Calculated properties

compound; symmetry; case; theory; remark; result
(10-10) HfNiGe surface; P63mc; t_film = 10.5 Å; BEEF-vdW; -; computed band gap 0.00 eV
(010) La6CuSe5 surface; C2/m; t_film = 6.4 Å; HSEsol; doubtful: it includes the strain energy of another functional's geometry; surface energy 0.98 J/m2